## bare Cu(111), surface Cu atom (bonded to 9 Cu, and to N of the adsorbate; 0.1 Å above the adsorbate-free surface's top heavy atom; one of 2 alike) beside intact adsorbed Me2NNH2, coverage 1.14 per nm²
PBEsol ΔSCF on r2SCAN+rVV10 geometries results
remark: its lab check passed, but had no case like this
BE(Cu 2p3/2) relative to the Fermi edge with single-line experimental calibration: 932.50 eV
XPS chemical shift of Cu 2p3/2 from the substrate component: -0.31 eV